DFT results

- Ca4Mg3In [R-3m]: r²SCAN elastic shear modulus 17 GPa, Young's modulus 42 GPa
- SnIr3La6 [P2_1/m]: r²SCAN elastic shear modulus 18 GPa, Young's modulus 49 GPa
- BiRbS2 [R-3m]: r2SCAN+rVV10 cell volume per atom 28 Å³ per atom
- Nb3Sc2Ge3 [Amm2]: r²SCAN r2SCAN London penetration depth λ_L in the clean limit, including any SOC correction 116 nm, intrinsic coherence length ξ_0 (r²SCAN, SOC-corrected where applicable) 1428 nm, product λ⟨ω²⟩ of EPC constant and mean square phonon frequency in r2SCAN, with any SOC correction 180 meV², Allen–Dynes logarithmic average frequency 19.2 meV
- Ag2SiO3 [Cmc2_1]: r²SCAN elastic shear modulus 24 GPa, Young's modulus 66 GPa
- AlB2-type TaB2 [P6/mmm]: GGA-PBEsol net magnetization 0.0 Bohr magnetons per atom
- Zn2GeSiN4 [P2_1]: r²SCAN cell volume per atom 11 Å³ per atom
- CaAs2O6 [P4_2/mnm]: r²SCAN net magnetization 0.0 Bohr magnetons per atom
- CaSr2O3 [Fddd]: r²SCAN B_0 99 GPa
- La2BC(40-3) surface [C2/m]: r²SCAN work function 2.7 eV
- Al2Ca5 [P2_1/m]: r²SCAN net magnetization 0.0 Bohr magnetons per atom
- TiAsTe [Immm]: r2SCAN, for the best-conducting or the mean polarisation (remark: above a zero of ε1 at 0.21 eV that is too damped to count) energy ħω_pl of the lowest plasma resonance (highest-conductivity or mean polarisation) 19.31 eV